{"compound": "h-BN", "space_group": "P63/mmc", "system": "vacancy of B, at the measured lattice, charge 0, spin 1/2, about C2v symmetry, nucleus: B with 3 N at 1.44 to 1.45 Å, 3.72 Å from the atom with the most spin, mean of 2 alike", "method": "r2SCAN on HSE06 geometries", "remark": "may be spin-contaminated; in a test radical the isotropic part was over 25% off the all-electron value", "isotropic ¹¹B hyperfine coupling constant [MHz]": 9.22, "dipolar hyperfine coupling T of ¹¹B (A∥ = a_iso + 2T) [MHz]": 1.51}